gaseous GeHBr3, name: tribromogermane; PBE0-D3(BJ)//ωB97X-D3(BJ) (remark: not checked against measurements); adiabatic ionization energy (AIE): 10.04 eV; vertical EA: 0.61 eV; electron affinity E(optimized neutral) − E(optimized anion): 1.79 eV; vertical photodetachment energy of the anion: 3.16 eV
ordered Hf₀.₅Zr₀.₅O₂ [Pc], vacancy-Y pair (VO–YHf), polar orthorhombic polymorph, (001) planes occupied alternately by hafnium and zirconium, defect of net charge +1 at the oxygen position 2.04 to 2.13 Å from 2 Hf and 2.17 Å from 1 Zr; DFT (r2SCAN); Bader charge of one O atom 2.2 Å from the defect center: -1.36 e; Bader charge of one O atom 2.4 Å from the defect center: -1.36 e; average Bader charge of 2 O atoms 2.5 Å from the defect center: -1.34 e; Bader charge of one O atom 2.7 Å from the defect center: -1.34 e; Bader charge of one O atom 2.9 Å from the defect center: -1.36 e; Bader charge of one O atom 3.0 Å from the defect center: -1.33 e
amorphous 1:3:2 indium-gallium-zinc oxide, Ga atom (bonded to 4 O; 3.04 Å from the defect) at an O vacancy holding one H (charge +1; as H on metal; the missing O was bonded to 1 Ga and 3 Zn; nearest metals Ga at 1.7 Å, Zn at 2.1 Å, Zn at 2.1 Å, Zn at 2.3 Å and Ga at 3.0 Å); DFT (r2SCAN) (remark: such values missed their lab check; a learned potential made the glass); NQCC C_Q for Ga-71: 15.6 MHz; ηQ: 0.27
Si-terminated MnP-type NiSi(100) with a flat, clean surface, cut with its top layer 0.87 Å above the next (Ni) layer, primitive surface cell; LAK + Boltzmann transport (remark: the same calculation in r2SCAN missed its lab check on pure metals); diffusivity of surface scattering, 1 - p (0 if perfectly specular): 0.330; surface-scattering contribution to the resistivity–thickness product per surface, thick-film limit, averaged over current directions: 7.81 μΩ cm nm; excess resistivity × film thickness per surface, thick-film limit, for current flow along [010]: 9.30 μΩ cm nm; excess resistivity × film thickness per surface, thick-film limit, for current flow along [001]: 6.33 μΩ cm nm; surface diffuseness 1 − p of the unrelaxed structure (0 = fully specular): 0.335; fully diffuse value of one surface's contribution to (ρ − ρ0)d in a thick film: 23.66 μΩ cm nm
anatase TiO2 with 1 In for Ti and 1 interstitial H in 8 formula units, lowest arrangement found, stress-free, space group Cm, the ideal anatase cell's axes a ≤ b, single domain at 0 K and fixed strain; DFT (PBEsol) (remark: the same calculation in r2SCAN+rVV10 missed its lab check); ΔD/(ε0 ΔE) along a between E = ±1 MV/cm: 74.9; ΔPa at E = 1 MV/cm (stiffer polarity): 6.53 μC cm⁻²; ESD at 1 MV/cm along a (stiffer bias polarity): 3.15 J/cm³; ΔPa at E = 1 MV/cm (softer polarity): 6.56 μC cm⁻²; volumetric energy density on charging to 1 MV cm⁻¹ in the dielectrically softer sense along a: 3.13 J/cm³
decomposition of adsorbed AlH(CH₃) to adsorbed AlH and adsorbed CH₃ on Al/Ir-terminated IrAl(110); rev-vdW-DF2 (remark: the barrier may be far too high, as the path may not begin at the reactant's lowest pose; an earlier saddle may be higher); Al–C distance in the transition state, breaking bond: 3.54 angstrom; ν_imag of the transition state (magnitude, slab frozen): 178 1/cm; net adsorbate charge at the transition state from Bader analysis: 0.82 e; ZPE correction to Ea,fwd: -0.05 eV
the aqueous cleavage of the Si-Ge bond of Si(GeH3)3-GeH3 (a cluster model of SiGe) by HF, 3 further explicit waters, etchant at 1 mol/L, associative path; ωB97M-V/C-PCM//B3LYP-D4 (remark: this method missed its lab check); Gibbs free energy of association of the separated reactants into the reactant complex at 25 °C: 42.3 kJ/mol; first transition-state Gibbs energy referenced to infinitely separated reactants (silicon–fluorine bond formation and 2 hydrogen transfers, 25 °C): 127.1 kJ/mol; free energy of intermediate 1 (adduct) at 25 °C with respect to the separated reactants: 107.9 kJ/mol; relative Gibbs energy ΔG of INT2 (bond cleaved, incoming group bound to the central atom, 25 °C, separated reactants as zero): 122.1 kJ/mol; Gibbs energy ΔG of transition state 3 (involving 2 hydrogen transfers) at 25 °C referenced to the reactants at infinite separation: 132.5 kJ/mol; ΔGPC relative to isolated reactants (T = 25 °C): -8.9 kJ/mol
ZnO, substitutional Cu impurity at the Zn site (CuZn), charge +1, spin 1, about C1 symmetry, nucleus: O with 1 Cu at 1.89 Å and 3 Zn at 2.03 to 2.04 Å, 1.89 Å from the atom with the most spin, mean of 2 alike; r²SCAN on HSE06 geometries (remark: in a test radical the isotropic part was over 25% off the all-electron value); Fermi contact hyperfine coupling a_iso of ¹⁷O: -26.3 MHz; uniaxial hyperfine constant b of the oxygen-17 nucleus (A∥ = a + 2b): -15.7 MHz
loss of H from cyclo[CH₂CH₂CHCHCH](a) to yield CpH(a) + H(a) on Mo₃Si (Si-terminated (110) surface); r²SCAN+rVV10//rev-vdW-DF2 (remark: not checked against measurements); reaction energy relative to isolated adsorbed species, without coadsorbate interactions: 0.28 eV
amorphous Ga-Zn-O with Ga:Zn = 2:1, O atom (bonded to 2 Ga and 1 Zn at 1.83 to 2.00 Å), pristine structure from quench run 1; LAK on r²SCAN geometries (remark: such values missed their lab check; a learned potential made the glass); ¹⁷O quadrupole coupling constant (C_Q): 5.23 MHz
InN [P6₃mc], 90° 1/3⟨1-100⟩ partial dislocation on the basal plane, Burgers vector 1/3⟨1-100⟩, line along ⟨11-20⟩, glide plane (0001), core structure: glide set, with the double-period reconstruction, dipole array with cores 17 Å apart; LAK on r²SCAN geometries (remark: not checked against measurements; the cell has little or no gap, so it may not be converged); total energy per unit length of dislocation line, E_core + Eel + ESF, In/N core average: 0.932 eV/Å
amorphous 1:3:6 indium-gallium-zinc oxide, O atom (bonded to 3 Zn; 2.94 Å from the defect) at interstitial H (charge -1; as H on metal; nearest metals Zn at 1.6 Å, Ga at 2.4 Å, Zn at 2.8 Å, Zn at 2.9 Å and Zn at 3.0 Å); LAK on r²SCAN geometries (remark: such values missed their lab check; a learned potential made the glass; usually not the lowest form at this charge); ¹⁷O quadrupole coupling constant (C_Q): 4.22 MHz
amorphous In-Ga-O with In:Ga = 1:2, Ga atom (neighbours O at 1.85, 1.90, 1.99 and 2.03 Å; nearest metal Ga at 2.73 Å; 1.8 Å from the defect) at an O vacancy (charge +1; the missing O was bonded to 3 Ga; nearest metals Ga at 1.8 Å, Ga at 2.0 Å, Ga at 2.2 Å, In at 3.3 Å and Ga at 3.4 Å); DFT (r2SCAN) (remark: not checked against measurements; a learned potential made the glass; this method's Ga and In couplings were 30 to 70% too small in two measured radicals; the isotropic part lacks core polarization; this form is never the stable one in HSE06); a_iso for ⁶⁹Ga: 851 MHz; smallest-magnitude principal component of the ⁶⁹Ga HFC tensor: 811 MHz; ⁶⁹Ga hyperfine principal value (intermediate in magnitude): 813 MHz; principal value of A(⁶⁹Ga) with the largest magnitude: 929 MHz
asymmetric Σ3 (557̄)/(1̄1̄3) [11̄0] tilt boundary in diamond-cubic silicon; hybrid DFT (HSE06) (remark: not checked against measurements; a lower structure may exist; the boundary was relaxed in a higher electronic state); grain boundary formation energy: 0.637 J m⁻²
ZrO₂:Al,Gd (P21/c monoclinic), Al on 6.25% and Gd on 6.25% of cation sites, compensating vacancies on 3.12% of O sites, fully relaxed, single Zr₂₈Al₂Gd₂O₆₂ SQS; DFT (PBEsol) (remark: not checked against measurements); shortest cell edge in the pseudocubic setting: 5.136 angstrom; bpc (apc ≤ bpc ≤ cpc): 5.192 angstrom; largest pseudocubic lattice parameter: 5.311 angstrom
Mo(PF₃)₅(ads) → Mo(PF₃)₄(ads) + PF₃(ads) on hexagonal MoSi₂(101̄1) (Si termination); rev-vdW-DF2 (remark: this method puts whole depositions too far uphill); reaction energy relative to isolated adsorbed species, without coadsorbate interactions: -0.65 eV
amorphous InGaZnO4 with 6.9 OH per nm², reaction HfCl4 → HfCl3* + Cl* at a full inhibitor layer of aniline (bound by aniline + OH* → C6H6N* + H2O; 4.3 per nm²), 1.16 nm² cell; HSE06-D3(BJ)//r²SCAN+rVV10 (remark: not checked against measurements; an unconfirmed saddle; one patch of a glass that a learned potential made; the slab has a lower form); transition-state energy relative to the separated reactants: 1.03 eV; transition-state energy relative to the adsorbed state: 1.70 eV; change in transition-state energy due to the inhibitor (inhibited − uninhibited, most favorable site on each): 2.90 eV
step in which adsorbed CH₃C(C)CHC(CH)CH₃ and adsorbed O react to give adsorbed CH₃C(C)CHC(C)CH₃ and adsorbed OH on Ru(0001); r²SCAN+rVV10//rev-vdW-DF2 (remark: the same calculation in rev-vdW-DF2 missed its lab check); activation energy Ea (reference: reactants adsorbed separately): 1.53 eV
layered hexagonal (held flat) GaN with Mg on 8.33% of the cation sites and Zr on 8.33% of the cation sites, stress-free, one quasi-random Ga40Mg4Zr4N48 cell; r²SCAN+rVV10; ECN of Ga: 3.7; mean bond length around Ga: 1.957 angstrom; ECN of Mg: 4.3; mean bond length around Mg: 2.095 angstrom; ECN of Zr: 4.4; mean bond length around Zr: 2.091 angstrom
bare W(110), reaction Mo(cht)(CO)3 → Mo(cht)(CO)2* + CO* (Mo(cht)(CO)3 = tricarbonyl(cycloheptatriene)molybdenum) at a full inhibitor layer of bis(dimethylamino)dimethylsilane (bound by SiMe2(NMe2)2 → SiC4H12N* + C2H6N*; 1.3 per nm²), 1.48 nm² cell; r²SCAN+rVV10 (remark: not checked against measurements; a spectator ligand has slipped on or left its metal; the inhibitors move aside, over an unknown barrier); ΔE, separated reactants → adsorbed products: -2.88 eV
β-Si₃N₄; rev-vdW-DF2 (remark: has imaginary modes); energy above this structure for a polymorph in space group P31c: 0.003 eV per atom
a-SiO₂ (4.1 OH/nm²), reaction O-[C3H9Si]* + ZrCl4 → O-ZrCl3* + [C3H9Si]Cl at a full inhibitor layer of (dimethylamino)trimethylsilane (bound by SiMe3(NMe2) + H* → SiC3H9* + C2H7N; 2.8 per nm²), surface cell area 1.45 nm², p = 10 Pa; transition-state theory on rev-vdW-DF2//r²SCAN+rVV10 (remark: not checked against measurements; one patch of a glass that a learned potential made; the slab has a lower form; with estimated vibrations); base-10 logarithm of the per-site net rate in s⁻¹ at 150 °C, assuming no competing reactions: -16.5; base-10 logarithm of the per-site net rate in s⁻¹ at 250 °C, assuming no competing reactions: -13.6; base-10 logarithm of the per-site net rate in s⁻¹ at 350 °C, assuming no competing reactions: -11.6
indium cluster (n = 5) on a bare alpha-phase Al₂O₃(0001) substrate, most stable cluster geometry obtained, surface reaction not included; DFT (PBEsol) (remark: the same calculation in r2SCAN+rVV10 missed its lab check; the flat form isn't level); energy released per atom when isolated adatoms aggregate into the cluster (positive if exothermic): 0.59 eV; energy required to detach a single atom from the cluster onto the bare surface as an isolated adatom: 0.65 eV; average binding energy per atom of the supported cluster, free-atom reference (positive = bound): 2.22 eV; energy to split into supported clusters of 3 and 2 atoms: 0.97 eV
gas-phase DEA channel V(SH)₂ + e⁻ → V(SH)⁻ + SH; ωB97M-V//ωB97X-D3(BJ) (remark: not checked against measurements); 0 K thermochemical limit for the reaction: 2.40 eV